DFT results

formula & case & method & remark & average number of bonds between adsorbate and surface, Nb [per molecule] & mean S_ads–Cu_surf bond length [Å] \\
\hline
Cu(111) (clean surface) & ordered monolayer of the thiol C7H8S (R-SH → RS* + ½ H2, R = benzyl), 3.64 molecules/nm², 1 per cell & rev-vdW-DF2 & without the metal adatoms that real thiolates bind & 3 & 2.43 \\